6H-SiC, started as P63mc (form 2) by PBE+D3(BJ) => total energy with respect to the P63mc structure (form 1) -0.51 meV/atom
zinc-blende ZnS in F-43m by PET-OMAD-S (machine-learned potential) => total energy with respect to the P63mc structure (form 1) -0.28 meV/atom